Simulation summary

At the r²SCAN+rVV10 level, NaSb3Zn4 (21-30) [P6_3/mmc] shows a surface energy per unit area of 0.5 J m⁻².

At the r2SCAN level, MgSn2SrZn (100) [P4/nmm] shows a surface energy per unit area of 0.7 J m⁻².

According to r2SCAN, IrSc3Zn2 (010) [Cmmm] has a surface energy per unit area of 1.5 J m⁻².

Experimentally, O2Ti (brookite, Pbca) has a mean surface energy of 1 J/m² (calorimetry). At the r2SCAN level, a (001) slab of brookite (O2Ti) shows a surface energy per unit area of 1.1 J m⁻².

At the r2SCAN level, α-NaFeO2-type HfN2Sr (10-14) shows a surface energy per unit area of 0.8 J m⁻².

At the r2SCAN level, OsPt2Th3 (102) [Pnma] shows a surface energy per unit area of 1.1 J m⁻².

According to r2SCAN, Ca4Cu3Mn2O4S4 (012) [Ibam] has a surface energy per unit area of 0.9 J m⁻².

According to r²SCAN+rVV10, La2O7Pd2 (211) [Fd-3m] has a surface energy per unit area of 1.6 J m⁻².